Computed values

- a shorted capacitor of wurtzite ZnO (0001) between Co(0001) electrodes, 8 cation planes thick, hcp Co strained to fit the film, abrupt single-domain model: r2SCAN+rVV10 (remark: not checked against measurements) bulk value of the average out-of-plane cation–anion polar shift 0.63 Å
- surface reaction CH3C(O)2CHC(CH2)O(ads) + O(ads) → CH3C(O)2CHC(CH)O(ads) + OH(ads) on Rh(100): harmonic transition-state theory on r2SCAN+rVV10//rev-vdW-DF2 (remark: the same calculation in rev-vdW-DF2 missed its lab check on barriers) log10 of the forward rate constant in s⁻¹ at 200 °C, per site at unit coverages -1.6, log10 of the forward rate constant in s⁻¹ at 300 °C, per site at unit coverages 0.9, log10 of the forward rate constant in s⁻¹ at 400 °C, per site at unit coverages 2.6, log10 of the backward rate constant in site⁻¹ s⁻¹ at 300 °C and unit coverages 3.6
- 4H-SiC (P63mc), Al on Si's site next to Ge on Si's site, 4H polytype, charge 0, spin 1/2, on the hexagonal site of Si and the hexagonal site of Si, about C1 symmetry, nucleus: Si with 4 C at 1.88 to 1.89 Å, 7.88 Å from the atom with the most spin: PBEsol on HSE06 geometries (remark: probably depends on the cell's size; rough, as it's sensitive to the k-mesh; the isotropic part lacks core polarization) A_iso(²⁹Si) 6.12 MHz, anisotropic ²⁹Si hyperfine constant b (A∥ = a + 2b) -1.53 MHz
- ordered Hf0.5Zr0.5O2 (Pc), scandium–lanthanum complex (Sc_Hf–La_Hf), ferroelectric orthorhombic phase with alternating (001) planes of Hf and Zr, q = -1, S = 1/2, near-C1 symmetry: DD-PBE0 on HSE06 geometries (remark: this charge is never the stable one) net unpaired spin on all hafnium atoms combined -0.01 electrons, net unpaired spin on all lanthanum atoms combined 0.03 electrons, net unpaired spin on all oxygen atoms combined 0.99 electrons, net unpaired spin on all scandium atoms combined -0.01 electrons, net unpaired spin on all zirconium atoms combined -0.01 electrons
- surface-bound CH3CH on aluminum-terminated Ni2Al3(10-11): rev-vdW-DF2 d_min(C–Al), adsorbate C to surface Al 2.03 Å, length of the longest C-H bond within the adsorbed species 1.11 Å, d_C–C of the adsorbed species 1.52 Å
- a-ZrO2 on a-SiO2, Si atom (bonded to 3 O at 1.66 to 1.70 Å and 1 Zr at 2.88 Å; 1.4 Å from the defect's centre; 0.9 Å into the amorphous SiO2 from the interface) at an O vacancy (charge 0; 0.3 Å into the amorphous ZrO2 from the interface) in a stack: HSE06 ΔSCF (remark: atoms' shifts narrowly missed their lab check; one small model of the interface; the frozen core made Si's shifts 12% too large in test molecules) Si 2p XPS peak shift toward higher binding energy from the average position inside the amorphous SiO2 before the defect is introduced -1.79 eV
- monoclinic HfO2(-111) fluorinated to 18.3 F atoms/nm², surface F atom (bonded to 2 Hf; 3.1 Å below the adsorbate-free surface's top heavy atom) beside intact adsorbed AlCl3, adsorbate coverage of 0.76 per nm²: HSE06 ΔSCF on r2SCAN+rVV10 geometries (remark: its lab check passed, but had no case like this; the surface is metastable, as it has a lower form; a bond of the surface opens) F 1s core ionization energy (relative to the vacuum level of the surface with no adsorbate, calibrated using one experimental peak) 693.36 eV
- amorphous Ga-Zn-O with Ga:Zn = 1:1, O atom (bonded to 3 Ga and 1 Zn; to 2 Ga and 1 Zn without the defect; 2.47 Å from the defect) at an O vacancy holding one H (charge -1; as H on metal; the missing O was bonded to 2 Ga and 1 Zn; nearest metals Zn at 1.7 Å, Ga at 1.9 Å, Zn at 2.5 Å, Zn at 3.0 Å and Ga at 3.1 Å): r²SCAN (remark: not checked against measurements; a learned potential made the glass; metals trap two of the electrons; includes a lasting rearrangement of the glass; without the cell's charged background, about 0.2 eV higher per unit of positive charge; with the core hole its sign may differ) initial-state O 1s core-level binding energy shift relative to the O average in the defect-free film 0.36 eV, initial-state contribution to the O 1s binding energy shift, referenced to the same atom with no defect present 0.46 eV
- adsorbate-free CoSi2(111) cut to expose an intact Si-Co-Si sandwich layer, I atom (bonded to Ti, and to Co and Si of the surface; one of 2 alike) of intact adsorbed TiI4, adsorbate coverage of 0.91 per nm²: PBEsol ΔSCF on r2SCAN+rVV10 geometries (remark: its lab check passed, but had no case like this; partly dissociated, with a bond stretched by over 18%; at best metastable, as a reacted form is lower) I 3d5/2 core-level binding energy relative to EF (calibrated against one experimental peak) 619.79 eV
- reaction HF* → F* + H* on Ru/Si-terminated CsCl-type RuSi(110) precovered with 10.3 F per nm², in-plane cell area 0.97 nm²: harmonic transition-state theory on r2SCAN+rVV10//rev-vdW-DF2 (remark: the same calculation in rev-vdW-DF2 missed its lab check on clean surfaces' barriers; the layer has a lower arrangement that the search missed; the barrier may be too high, as the path starts above the reactants' lowest state; the surface itself rearranges; counts from the reactant's rearranged layer; the top may be too high, as its layer is in a higher form than the reactant's; the search may have missed a lower arrangement of the layer; may include a further rebuilding of the surface; the layer is metastable; a lower path, on which other bonds change too, may exist) base-10 logarithm of the reaction probability per incident gas molecule at 300 °C, if not blocked by the layer -16.4
- vapor-phase conversion of Mo(CO)5 into MoHBr(CO)5 via HBr oxidative addition: transition-state theory with Eckart tunneling on r2SCAN-D4//ωB97X-D3(BJ) (remark: the same calculation in ωB97M-V missed its lab check on rates; part of the path wasn't followed, so the barrier may be higher; overstated, as the saddle lies below the reactants; may be far slower at low pressure) common logarithm of the high-pressure limiting rate coefficient in cm³ molecule⁻¹ s⁻¹ at 100 °C -9.6, common logarithm of the high-pressure limiting rate coefficient in cm³ molecule⁻¹ s⁻¹ at 200 °C -9.6, common logarithm of the high-pressure limiting rate coefficient in cm³ molecule⁻¹ s⁻¹ at 300 °C -9.8, common logarithm of the high-pressure limiting rate coefficient in cm³ molecule⁻¹ s⁻¹ at 400 °C -10.1
- titanium disilicide (TiSi2) (P6222), C40-type, sheared along [-12-1-3] on the (11-21) plane, remaining stresses relaxed to zero: r²SCAN true shear stress τ at γ = 21% 15.6 GPa, true shear stress τ at γ = 24.5% 16.5 GPa, true shear stress τ at γ = 26.2% 16.5 GPa, true shear stress τ at γ = 28% 14.6 GPa
- NH2/NH-terminated β-Si3N4(0001) (6.0 and 6.0 nm⁻², respectively), reaction N-SiH2(NEt2)* + NH2 → N-SiH2(NEtCHMe)* + NH3 (hydrogen abstraction by a radical; following N-H* + SiH2(NEt2)2 → N-SiH2(NEt2)* + HNEt2; the grafted Si is bonded to one NH of the surface), in-plane supercell area of 1.50 nm²: HSE06-D3(BJ)//r2SCAN+rVV10 with a CCSD(T) cluster correction (remark: not checked against measurements) reaction energy with reactants and products at infinite separation -0.69 eV, energy of the adsorbed products relative to the separated reactants, prior to desorption -0.83 eV, gaseous product desorption energy 0.13 eV
- near-interface Ge dangling bond with three Ge back-bonds at SiO2/Ge(001), 1.1 Å into the Ge from interface 2, total charge 0, reaction: Ge• + HF → Ge-F + H: HSE06 (remark: one path at one site in one model; a route with other bond changes is lower; not checked against measurements) ΔE‡ (forward) 2.36 eV, reverse barrier 0.48 eV
- Si_Ga near the interface of pseudomorphic Al0.25Ga0.75N on GaN(0001), Al0.25Ga0.75N/GaN interface 1, gallium-polar (0001) orientation of the GaN, 3.6 Å into the GaN: HSE06 (remark: one site in one model; shallow levels aren't counted) defect charge q stable over the whole GaN bandgap 1 e
- wurtzite AlN co-doped with Mg (8.33% of cation sites) and Zr (8.33% of cation sites), (0001) film, equibiaxial strain +3%, one SQS realization (Al40Mg4Zr4N48), lowest unconstrained path found for polarization switching in 48 f.u.: LDA (remark: not checked against measurements) ferroelectric switching energy barrier 61.4 meV per formula unit
- IrF6/Ir(100): RPBE//rev-vdW-DF2 (remark: the same calculation in rev-vdW-DF2 missed its lab check) binding energy to the surface (negative if bound) -1.04 eV, E_f [reference phases: Ir(s), HF(g), H2(g)] 4.92 eV
- a-InGaZnO (In:Ga:Zn = 1:3:6), O atom (bonded to 1 In, 1 Ga and 2 Zn at 1.92 to 2.17 Å), defect-free, melt-quenched sample 8: HSE06 on r2SCAN geometries (remark: such values missed their lab check; a learned potential made the glass) electric quadrupole coupling constant C_Q of the O-17 nucleus -2.06 MHz
- tungsten(IV) sulfide (WS2), recoiling S atom, 2H polytype, 3 W bonds, 150-atom cell, 0 K, lattice relaxed with r2SCAN+rVV10, recoil direction [0.7 0.3 -1 0.48], 31° from a bond, straight path passing 0.8 Å from the S atom 4.4 Å ahead: r2SCAN molecular dynamics max. KE of any other atom (E_PKA = 6.91 eV) 1.4 eV, max. KE of any other atom (E_PKA = 11.9 eV) 2.6 eV, max. KE of any other atom (E_PKA = 14.3 eV) 3.1 eV, max. KE of any other atom (E_PKA = 17.2 eV) 3.7 eV, max. KE of any other atom (E_PKA = 20.6 eV) 4.4 eV, max. KE of any other atom (E_PKA = 24.8 eV) 5.5 eV
- H3PO4-promoted aqueous-phase hydrolysis of the Si-Ge linkage in the SiH(GeH3)2-GeH3 cluster representing SiGe, reactants plus 3 explicit H2O, etchant conc. 1 M, direct non-adduct route: LC-ωPBE-D3(BJ)/SMD//B3LYP-D4 (remark: this method missed its lab check; ωB97M-V's barriers for Ge and SiGe are far above those from measured etch rates) maximum Gibbs energy rise from the reactants or any minimum to a later transition state at 25 °C 144.1 kJ mol⁻¹, per-bond log10 TST rate (rate in s⁻¹) for 1 M etchant at T = 25 °C -12.5
- amorphous Ga-Zn-O with Ga:Zn = 5:1, O atom (bonded to 2 Ga and 1 Zn; 3.61 Å from the defect) at an O vacancy (charge 0; the missing O was bonded to 3 Ga; nearest metals Ga at 1.5 Å, Ga at 1.7 Å, Ga at 2.4 Å, Ga at 3.1 Å and Ga at 3.4 Å): r²SCAN (remark: such values missed their lab check; a learned potential made the glass) electric quadrupole coupling constant C_Q of the O-17 nucleus 5.37 MHz, quadrupolar asymmetry parameter ηQ 0.67
- IGZO (ZnInGaO4) (R3m), zinc-site antimony (Sb_Zn), ordered approximant, q = +2 defect with 1 unpaired e⁻, 1E20 defects/cc, free-carrier scattering not included: HSE06 (partly with r2SCAN force constants) + T-matrix and Boltzmann transport (remark: the same calculation in r2SCAN missed its lab check on dopants that give free carriers; the defect's scattering is probably a little low; leaves out scattering by the defect's spin or reorientation; the real, disordered material conducts heat much less well) mean defect scattering rate of 0.5 THz phonons 0.61 ns⁻¹, mean defect scattering rate of 1 THz phonons 24 ns⁻¹, mean defect scattering rate of 1.5 THz phonons 360 ns⁻¹, mean defect scattering rate of 2 THz phonons 170 ns⁻¹, mean defect scattering rate of 3 THz phonons 67 ns⁻¹, mean defect scattering rate of 4 THz phonons 76 ns⁻¹
- the reaction Ru(C2H5)Cl3* + H* → RuCl3* + C2H6* on Al/Ru-terminated RuAl(110): harmonic transition-state theory on RPBE//rev-vdW-DF2 (remark: the saddle is only one stage's, and another may be higher; DFT didn't follow the whole path) log10 of the forward rate constant in s⁻¹ at 200 °C, per site at unit coverages 5.1, log10 of the forward rate constant in s⁻¹ at 300 °C, per site at unit coverages 6.6, log10 of the forward rate constant in s⁻¹ at 400 °C, per site at unit coverages 7.6, log10 of the backward rate constant in site⁻¹ s⁻¹ at 300 °C and unit coverages 9.0
- diamond cubic Si (Fd-3m), Bi on Si's site next to Se on Si's site, charge 0, spin 1/2, about C3v symmetry, nucleus: Si with 4 Si at 2.35 to 2.36 Å, 3.85 Å from the atom with the most spin, mean of 3 alike: HSE06 (remark: probably depends on the cell's size) N↑ − N↓ in the atom's Voronoi cell 0.010 electrons, s contribution to the site's PAW-sphere spin magnetisation 0.001 electrons, p-orbital spin population in the atom's PAW sphere 0.001 electrons
- gaseous Zr(OEt)4, name: tetraethoxozirconium: G0W0@ωB97X-D3(BJ)//ωB97X-D3(BJ) (remark: not checked against measurements) binding energy of the occupied level numbered 1 from the HOMO, degenerate sets counted once 9.7 eV, binding energy of the occupied level numbered 2 from the HOMO, degenerate sets counted once 10.3 eV, binding energy of the occupied level numbered 3 from the HOMO, degenerate sets counted once 10.9 eV, binding energy of the occupied level numbered 4 from the HOMO, degenerate sets counted once 10.9 eV, binding energy of the occupied level numbered 5 from the HOMO, degenerate sets counted once 13.1 eV, binding energy of the occupied level numbered 6 from the HOMO, degenerate sets counted once 13.5 eV
- vanadium disilicide (VSi2) (P6222), boron interstitial migration, least favorable direction for diffusion, contained in the (001) plane: RPBE + harmonic transition-state theory on rescaled r2SCAN geometries and vibrations (remark: not checked against measurements; most of the impurity would be trapped at vacancies, so a measured diffusivity would be lower; reaching this path from the most stable site may cost more) common logarithm of the diffusion constant in m² s⁻¹ at 100 °C -35.1, common logarithm of the diffusion constant in m² s⁻¹ at 400 °C -22.1, common logarithm of the diffusion constant in m² s⁻¹ at 800 °C -16.1, apparent activation energy of the diffusion coefficient at 400 °C 2.16 eV, common logarithm of the diffusion frequency factor D₀ in m²/s at 400 °C -5.9
- hydroxylated α-cristobalite SiO2(101) (4.9 OH/nm², single silanols), etch step (*NH)Si(CH3)3 + HF(g) + H2O(g) → *NH2 + H2O(g) + SiF(CH3)3(g) (HF breaking the last Si-N back bond, with H2O as the proton's relay), simulation cell of 1.63 nm²: HSE06-D3(BJ)//r2SCAN+rVV10 with a ωB97M-V cluster correction (remark: not checked against measurements; a better way to the gas may need less) ΔE for desorbing both volatile reaction products 1.20 eV
- Cl at the Σ13 (31-40)[0001] symmetric tilt grain boundary in hcp Ru, one solute atom per 0.83 nm²: r²SCAN (remark: only its sign was checked against measurements; the host has moments that may be an artifact) Rice-Wang strengthening energy per solute atom (positive = strengthening, negative = embrittling), solute in its most stable site on either fracture surface -4.67 eV, W_sep(segregated) − W_sep(clean), solute at the lowest-energy site on either fracture surface -0.90 J/m2
- Cu_6 on bare Ge(100)-p(2×2) with tilted (buckled) dimers, most stable configuration found, no reaction with the surface: r2SCAN+rVV10 (remark: this method missed its lab check; an atom lies within the surface; may include a change of the surface itself; includes the cost of raising sunken adatoms to the surface; includes a change of depth between the clusters; rests on an intact structure that is metastable against reacting with the surface) energy cost of splitting off one atom as an isolated adatom 0.09 eV
- α-aluminum(III) oxide (R-3c), nitrogen–chlorine complex (N_O–Cl_O), charge +1, spin 1/2, about C1 symmetry, nucleus: Al with 4 O at 1.75 to 2.13 Å, 1 N at 2.02 Å and 1 Cl at 2.15 Å, 2.02 Å from the atom with the most spin: DD-PBE0 on HSE06 geometries (remark: the isotropic part lacks core polarization) a_iso(²⁷Al) 1.48 MHz, ²⁷Al anisotropic hyperfine constant b (A∥ = a + 2b) 2.92 MHz
- Si diffusion along the Σ9 (114)[1-10] symmetric tilt grain boundary in bcc W: RPBE (remark: the same calculation in r2SCAN missed its lab check) migration energy of the Si–vacancy pair on W sites along [1-10] 1.92 eV, migration energy of the Si–vacancy pair on W sites along [22-1] 2.89 eV, Em^[1-10] (Si interstitial/interstitialcy) 1.51 eV
- free-standing 2H-phase MoTe2 monolayer with one Te atom replaced by CH3: r2SCAN+rVV10 + SOC (remark: the same atoms are lower as another defect; such values missed their lab check) E(+1/0) - E_VBM 0.44 eV, E_CBM - E(+1/0) 0.60 eV, (+1/0) charge transition level relative to the vacuum level -4.51 eV, E(0/-1) - E_VBM 1.02 eV, E_CBM - E(0/-1) 0.02 eV, (0/-1) charge transition level relative to the vacuum level -3.93 eV